{"formula": "Heusler MnCo₂Si", "experiment": "ordered moment = 3.57 μB (Heusler, for Mn)", "xc": "WC", "density of states within about 0.2 eV of the Fermi energy [states/eV per atom]": 0.305, "mean Fermi speed [10⁵ m/s]": 5.109, "spin polarization P close to the Fermi level [%]": 98.85, "maximum local spin moment [Bohr magnetons]": 2.875}